{"formula": "monoclinic GaInSnTe", "sg": "Cc", "xc": "r2SCAN+rVV10", "crystal density [g/cm^3]": 5.50, "decomposition energy ΔE_d (compound minus competing phases) [meV/atom]": 43, "cohesive energy (E_coh) [eV per atom]": 3.09}